Computed values

orthorhombic SnLi<sub>3</sub>Ge<sub>2</sub> (#65) by r²SCAN => ratio of the second-largest to the largest principal plasma energy 1, planar-surface α<sub>s</sub> 14 %, daylight transmittance at a film thickness of 10 nm 33 %, quasi-static Q<sub>LSPR</sub> (−ε<sub>1</sub>/ε<sub>2</sub>) at 633 nm 3.13, optical reflectivity at a wavelength of 633 nm 90 %, reflectivity difference ΔR between polarisations at λ = 633 nm 2 points
trigonal Be<sub>7</sub>ZnO<sub>8</sub> (#156) by r²SCAN => elastic shear modulus 130 GPa, Young's modulus (Y) 323 GPa
tetragonal boron orthophosphate (#82), temperature: 300, grain: 20 by Boltzmann equation in PET-MAD, on a structure that the potential relaxed and DFT didn't => average lattice thermal conductivity at 300 K for a grain size of 20 nm (BTE, machine-learning potential) 14.61 W m-1 K-1
tetragonal Sn<sub>2</sub>Cu<sub>9</sub>Mg (#115) by r²SCAN => direction-averaged CLTE at 300 K (full QHA with r2SCAN) 23.1 ppm/°C, r²SCAN fraction of the positive part of CTE(300 K) compensated by modes with γ<sub>i</sub> < 0 0.00 %